Simulation summary

Crystal, Case, Method, Remark, NQCC C_Q for ²H [MHz], Asymmetry η_Q of the quadrupole coupling tensor
amorphous oxide with a metal composition of In:Ga:Zn = 1:1:2, "H atom (neighbours Zn at 1.53 Å (which has 3 O), In at 1.97 Å (5 O); nearest O at 2.52 and 2.65 Å) at interstitial H (charge -1; as H on metal; nearest metals Zn at 1.5 Å, In at 2.0 Å, In at 3.3 Å, Zn at 3.6 Å and In at 3.7 Å)", LAK on r²SCAN geometries, "such values missed their lab check, which had only other elements; a learned potential made the glass; usually not the lowest form at this charge; includes a lasting rearrangement of the glass", 0.112, 0.06